{"formula": "Au2BaF8", "sg": "I-4", "xc": "DFT-r2SCAN", "electron density-of-states effective mass [m₀]": 14, "effective conduction band density of states (300 K) [cm⁻³]": 1.3e+21, "energy of the next conduction band above the lowest one [eV]": 0.01, "mh* [m₀]": 38, "hole DOS effective mass [m₀]": 21, "effective density of states for holes at T = 300 K [cm⁻³]": 2.4e+21}
{"formula": "Fe3O2F4", "sg": "C2", "xc": "r2SCAN+U", "electron density-of-states effective mass [m₀]": 25, "effective conduction band density of states (300 K) [cm⁻³]": 3.2e+21, "ΔE to next CB (same spin) [eV]": 0.28, "energy offset to the CBM of the other spin channel [eV]": 0.17, "mh* [m₀]": 15, "hole DOS effective mass [m₀]": 16}
{"formula": "β-nickel pyroarsenate", "xc": "r2SCAN+U", "electron density-of-states effective mass [m₀]": 0.36, "effective conduction band density of states (300 K) [cm⁻³]": 5.5e+18, "ΔE to next CB (same spin) [eV]": 0.75, "mh* [m₀]": 7.6, "hole DOS effective mass [m₀]": 9.4, "effective density of states for holes at T = 300 K [cm⁻³]": 7.2e+20}
{"formula": "BaGe2O2N2", "sg": "Pbcn", "xc": "DFT-r2SCAN", "electron density-of-states effective mass [m₀]": 0.99, "effective conduction band density of states (300 K) [cm⁻³]": 2.5e+19, "energy of the next conduction band above the lowest one [eV]": 0.00, "mh* [m₀]": 2.0, "hole DOS effective mass [m₀]": 2.6, "effective density of states for holes at T = 300 K [cm⁻³]": 1e+20}
{"formula": "Gd2Si2O7", "sg": "P21/c", "xc": "DFT-r2SCAN", "electron density-of-states effective mass [m₀]": 47, "effective conduction band density of states (300 K) [cm⁻³]": 8.1e+21, "ΔE to next CB (same spin) [eV]": 0.00, "mh* [m₀]": 3.3, "hole DOS effective mass [m₀]": 3.0, "effective density of states for holes at T = 300 K [cm⁻³]": 1.3e+20}
{"formula": "AuK2Br7", "sg": "I4/mmm", "xc": "r2SCAN+rVV10", "electron density-of-states effective mass [m₀]": 1.3, "effective conduction band density of states (300 K) [cm⁻³]": 3.9e+19, "energy of the next conduction band above the lowest one [eV]": 0.68, "mh* [m₀]": 0.40, "hole DOS effective mass [m₀]": 3.4, "effective density of states for holes at T = 300 K [cm⁻³]": 1.6e+20}
{"formula": "CdTlRbBr4", "sg": "P21/m", "xc": "r2SCAN+rVV10", "electron density-of-states effective mass [m₀]": 1.8, "effective conduction band density of states (300 K) [cm⁻³]": 5.8e+19, "energy of the next conduction band above the lowest one [eV]": 0.38, "mh* [m₀]": 2.4, "hole DOS effective mass [m₀]": 3.4, "effective density of states for holes at T = 300 K [cm⁻³]": 1.6e+20}
{"formula": "C16H15FN2Pd", "sg": "C2/c", "xc": "r2SCAN+rVV10", "electron density-of-states effective mass [m₀]": 10, "effective conduction band density of states (300 K) [cm⁻³]": 8.4e+20, "energy of the next conduction band above the lowest one [eV]": 0.00, "mh* [m₀]": 13, "hole DOS effective mass [m₀]": 12, "effective density of states for holes at T = 300 K [cm⁻³]": 1.1e+21}